Calculated properties

ZrNbTe4 (space group C2/m), sheet, 2 layers by rVV10 -> work function 4.82 eV
SrTaNO2 (space group Ima2) by MACE-MPA-0 (machine-learned potential) -> E$_{form}$ -2.53 eV atom⁻¹
hexagonal In$_4$Ir$_2$Y$_3$ (space group P$\bar{6}$) by r²SCAN -> D(E) averaged from about 0.4 eV below to about 0.4 eV above E$_F$ 0.530 states/eV per atom
monoclinic Sb$_2$SeTe$_2$ (space group P2/m) by r2SCAN+D3(BJ) -> conduction-band effective mass 0.21 m₀
monoclinic Ag$_2$Al$_2$Se$_3$Te (space group C2) by r²SCAN -> conduction-band effective mass 0.16 m₀
CdSb2O6 (space group P-31m), Mo substituting for Sb, 1 in 6 by GGA-PBEsol -> net spin magnetic moment per cell 0.925 Bohr magnetons, largest on-site spin moment 0.589 Bohr magnetons
BaCuSbTe3 (space group P21/m) by r²SCAN (remark: doubtful) -> harmonic mean of the directional hole effective masses 0.913 m₀
orthorhombic AlSe$_2$Y$_3$ (001) surface (space group Immm), 12.7 Å film by r²SCAN -> E$_{surf}$ 1.04 J/m^2